| Crystal | Case | Functional | Remark | Result |
|---|---|---|---|---|
| I_Si defect in the topmost plane of the Si-terminated (10-12) surface of TaSi2 | iodine relaxes away from the ideal site | rev-vdW-DF2 | - | h_I above the clean-surface top atomic plane 1.22 angstrom; off-centre displacement of the iodine atom 1.72 angstrom; shortest I–Ta distance 2.84 angstrom; Bader charge on I -0.45 e; maximum atomic displacement d_max in the host 0.12 angstrom |
| I in place of one Ti atom in the top plane of the Si/Ti-terminated C54-TiSi2(131) surface | axes a < b < c, I relaxes off the site | rev-vdW-DF2 | metastable, as the impurity lies lower away from the site | h_I above the clean-surface top atomic plane 1.73 angstrom; off-centre displacement of the iodine atom 2.27 angstrom; shortest I–Si distance 2.80 angstrom; shortest I–Ti distance 2.95 angstrom; Bader charge on I -0.41 e; maximum atomic displacement d_max in the host 0.19 angstrom |
| substitutional iodine impurity on a host site 3.9 Å below the stepped (10-15) face of ruthenium | - | rev-vdW-DF2 | - | h_I above the clean-surface top atomic plane -3.81 angstrom; off-centre displacement of the iodine atom 0.07 angstrom; shortest I–Ru distance 2.71 angstrom; Bader charge on I 0.13 e; maximum atomic displacement d_max in the host 0.18 angstrom |